ωB97M-V//ωB97X-D3(BJ) predicts that the gas-phase ligand exchange Rh(EtCp)(chd) + Al(CH3)3 → Rh(CH3)(chd) + Al(EtCp)(CH3)2 (chd: 1,3-cyclohexadiene) (remark: not checked against measurements) has a TS enthalpy at 298 K relative to separated reactants (singlet pathway, step 1 of 2) of 55.1 kJ/mol.
r2SCAN-D4//ωB97X-D3(BJ) predicts that the gas-phase addition MoOCl3 + BCl3 → Mo(BCl2O)Cl4 (remark: not checked against measurements) has a transition-state enthalpy (298 K, doublet, step 1 of 2) relative to infinitely separated reactants of -2.5 kJ/mol.
ωB97M-V//ωB97X-D3(BJ) (ωB97X-V for some structures) gives the gas-phase protolysis W(NH2)3Cl3 + NH3 → W(NH2)4Cl2 + HCl (remark: this method missed its lab check on activation energies) a TS enthalpy at 298 K relative to separated reactants (singlet pathway, step 1 of 2) of 12.1 kJ/mol.
PBE0-D3(BJ)//ωB97X-D3(BJ) gives the gas-phase reaction Hf(CH3O)(MeCp)2(CH3) + SiH(NH2)3 → HfH(MeCp)2(CH3) + Si(NH2)3(OCH3) (second reactant: a molecular model of a hydride on nitride; surface modeled: silicon nitride) (remark: not checked against measurements; the saddle lies below the separated products; part of the path wasn't followed, so the barrier may be higher) an enthalpy change from the separated reactants to the singlet activated complex at 298 K of 16.2 kJ/mol.
r2SCAN-D4//ωB97X-D3(BJ) predicts that the gas-phase silylation Cu(dmap)2 + SiH2Cl2 → Cu(SiHCl2)(dmap) + Hdmap (Hdmap: 1-dimethylamino-2-propanol, dmap: 1-dimethylamino-2-propoxide) (remark: not checked against measurements) has a transition-state enthalpy (298 K, doublet, step 2 of 2) relative to infinitely separated reactants of 52.6 kJ/mol.
PBE0-D3(BJ)//ωB97X-D3(BJ) gives the gas-phase ligand exchange Ir(EtCp)(CO)2 + AlCl3 → IrCl(CO)2 + Al(EtCp)Cl2 (remark: not checked against measurements) a TS enthalpy at 298 K relative to separated reactants (singlet pathway, step 2 of 2) of 17.8 kJ/mol.
PBE0-D3(BJ)//ωB97X-D3(BJ) gives the gas-phase ligand exchange Ru(EtCp)(dmpd) + AlCl3 → Ru(dmpd)Cl + Al(EtCp)Cl2 (dmpd: 2,4-dimethylpentadienyl) (remark: not checked against measurements; a lower saddle may exist) a TS enthalpy at 298 K relative to separated reactants (singlet pathway, step 1 of 2) of 23.4 kJ/mol.
ωB97M-V//ωB97X-D3(BJ) gives the gas-phase ligand-exchange reaction TaI$_5$ + BCl$_3$ → TaClI$_4$ + BCl$_2$I (remark: not checked against measurements) a TS enthalpy at 298 K relative to separated reactants (singlet pathway, step 1 of 2) of 3.6 kJ/mol.
PW6B95-D3(BJ)//ωB97X-D3(BJ) predicts that the gas-phase silylation reaction Pt(CH$_3$)$_2$(cod) + Si$_2$Cl$_6$ ⟶ Pt(SiCl$_3$)(CH$_3$)(cod) + SiCl$_3$CH$_3$ (cod: 1,5-cyclooctadiene) (remark: not checked against measurements; part of the path wasn't followed, so the barrier may be higher) has a TS enthalpy at 298 K relative to separated reactants (singlet pathway, step 2 of 2) of -50.3 kJ/mol.
ωB97M-V//ωB97X-D3(BJ) gives the gas-phase silylation reaction Pt(CH$_3$)$_2$(cod) + SiHCl$_3$ ⟶ Pt(SiCl$_3$)(CH$_3$)(cod) + CH$_4$ (cod: 1,5-cyclooctadiene) (remark: not checked against measurements) a TS enthalpy at 298 K relative to separated reactants (singlet pathway, step 2 of 2) of 28.0 kJ/mol.
PW6B95-D3(BJ)//ωB97X-D3(BJ) gives the gas-phase ligand exchange Rh(hfac)(CO)2 + BH3 → RhH(CO)2 + BH2OC(CF3)(CHC(CF3)(O)) (hfac: hexafluoroacetylacetonate) (remark: not checked against measurements; one step's saddle wasn't found in DFT) a TS enthalpy at 298 K relative to separated reactants (singlet pathway, step 2 of 2) of -34.7 kJ/mol.
PW6B95-D3(BJ)//ωB97X-D3(BJ) gives the gas-phase ligand exchange HfF4 + SiCl4 → HfClF3 + SiCl3F (remark: not checked against measurements; part of the path wasn't followed, so the barrier may be higher) an enthalpy change from the separated reactants to the singlet activated complex at 298 K of 35.4 kJ/mol.